Calculated properties

Crystal, Symmetry, Functional, Remark, Result
Na2 P1 Pd1, "Cmcm, orthorhombic", r2SCAN+rVV10, the magnetic order is undecided, net magnetization 0.1 μB/atom
NbRh8, I4/mmm, r2SCAN+rVV10, -, modulus of rigidity 156 GPa; Young's modulus (Y) 395 GPa